Simulation summary

linear response in r2SCAN gives Cu₃ZnS₄ (No. 215) an electron-phonon coupling λ of 0.51.
Meep, on r2SCAN predicts that AuGe₂ (No. 61) has a wire-grid extinction ratio at 365 nm of 32.1 dB and a wire-grid transmittance at 365 nm of 73 %.
r2SCAN predicts that Cd₅P₂I₄ (No. 8) has an electronic permittivity by r2SCAN of 5.62.
r2SCAN gives BeSiP₂ (No. 33) a volume of 16.7 Å³/atom.
r2SCAN predicts that Nb5S4 (I4/m) has a formation energy of -1.02 eV/atom.
strained cells' stresses (r2SCAN) gives NaPb₂LaSe₄ (No. 74) (temperature: 600, bands: hse06, carriers: holes, doping: 19) a longitudinal modulus, as AMSET was given it of 76 GPa.
r2SCAN+U predicts that CuPtF6 (P-1) has a shear modulus of 23 GPa and a Young's modulus of 60 GPa.
HSE06 predicts that K2PbUO6 (Fm-3m) has a calculated least direct gap of 3.17 eV, a density of 6.84 g/cm³ and an energy above competing phases of 25 meV/atom.
r2SCAN gives Li₂HfPt₂Ag (No. 123) a resistivity at 300 K of a square wire 8 nm wide in r2SCAN of 15.5 μΩ cm.
r2SCAN gives In2P3N7 (P-421m) (temperature: 300) a lattice thermal conductivity in its best direction at 300 K by the Boltzmann equation in r2SCAN of 3.02 W/(m K), a mean lattice thermal conductivity with one isotope of each element at 300 K by the Boltzmann equation in r2SCAN of 2.52 W/(m K), a share of the heat-carrying phonons' scattering that is by four-phonon collisions at 300 K by the Boltzmann equation in r2SCAN of 17.7 %, a free path beyond which half of the heat is carried at 300 K by the Boltzmann equation in r2SCAN of 3.0 nm, a lattice thermal conductivity along a at 300 K by the Boltzmann equation in r2SCAN of 3.02 W/(m K) and a lattice thermal conductivity along b at 300 K by the Boltzmann equation in r2SCAN of 3.02 W/(m K).
r2SCAN+rVV10 predicts that Tl3LaS3 (P21/m) has a formation energy of -1.17 eV/atom.
r2SCAN with the gap of G0W0 from r2SCAN, with independent particles gives 3R-MoSeS (R3m) (gap: G0W0, wavelength: 365, period: 100, width: 30, height: 150) a film's refractive index n at 365 nm of 3.70 and a film's extinction coefficient k at 365 nm of 2.31.